DFT results

Within DD-PBE0 on HSE06 geometries, a magnesium–carbon defect pair (Mg(C)–C(i)) in cubic diamond (C) (charge -1, spin 1/2, about Cs symmetry, nucleus: C with 4 C at 1.46 to 1.59 Å, 2.22 Å from the atom with the most spin, mean of 2 alike) is found to have a ¹³C isotropic hyperfine parameter a_iso of 63.3 MHz, an axial component b of the carbon-13 hyperfine tensor (A∥ = a + 2b) of 5.67 MHz and a N↑ − N↓ in the atom's Voronoi cell of 0.042 electrons.

Ga on Si's site next to Ga on Si's site in 4H-SiC [P63mc] (4H polytype, charge -1, spin 1/2, on the hexagonal site of Si and the hexagonal site of Si, about Cs symmetry, nucleus: C with 4 Si at 1.88 to 1.89 Å, 6.15 Å from the atom with the most spin, mean of 2 alike) was studied in PBEsol on HSE06 geometries, where its ¹³C isotropic hyperfine parameter a_iso equals 3.78 MHz, its axial component b of the carbon-13 hyperfine tensor (A∥ = a + 2b) equals 2.59 MHz and its N↑ − N↓ in the atom's Voronoi cell equals 0.024 electrons.

Within HSE06, C on N's site next to Mg on B's site in BN [F-43m] (charge -1, spin 1/2, about C3v symmetry, nucleus: C with 3 B at 1.54 Å and 1 Mg at 1.88 Å, part of the defect and with the most spin) is found to have a ¹³C isotropic hyperfine parameter a_iso of 76.0 MHz, an axial component b of the carbon-13 hyperfine tensor (A∥ = a + 2b) of 71.1 MHz, a N↑ − N↓ in the atom's Voronoi cell of 0.639 electrons, a l = 0 projected spin population in the atom's PAW sphere of 0.024 electrons and a local p-channel spin population (PAW-sphere projection) of 0.397 electrons.

A carbon–germanium defect pair (C(Al)–Ge(Al)) in sapphire (Al2O3) (charge -1, spin 1/2, about C3 symmetry, nucleus: C with 3 O at 1.41 Å and 1 Ge at 1.91 Å, part of the defect, 1.91 Å from the atom with the most spin) was studied in PBEsol on HSE06 geometries (remark: this charge is never the stable one), where its ¹³C isotropic hyperfine parameter a_iso equals 33.2 MHz, its axial component b of the carbon-13 hyperfine tensor (A∥ = a + 2b) equals 4.57 MHz and its N↑ − N↓ in the atom's Voronoi cell equals 0.033 electrons.

A carbon–silicon defect pair (C(O)–Si(Hf)) in o-HfO2 [Pca21] (charge +1, spin 1/2, on the O site with 4 Hf at a mean 2.18 Å, about C1 symmetry, nucleus: C with 1 O at 1.43 Å, 1 Si at 1.85 Å and 2 Hf at 2.35 to 2.82 Å, part of the defect and with the most spin) was studied in HSE06 (remark: the electron may be partly the host's own), where its ¹³C isotropic hyperfine parameter a_iso equals 91.4 MHz, its axial component b of the carbon-13 hyperfine tensor (A∥ = a + 2b) equals 69.0 MHz, its N↑ − N↓ in the atom's Voronoi cell equals 0.725 electrons, its l = 0 projected spin population in the atom's PAW sphere equals 0.026 electrons and its local p-channel spin population (PAW-sphere projection) equals 0.369 electrons.